Computed values

* ordered Mg0.2Hg0.8Se0.6S0.2Te0.2 [C222_1]: GGA-PBEsol ΔE_mix vs. I-4m2 MgHg4S4Te and I-4m2 MgHg4Se4Te -10.15 meV atom⁻¹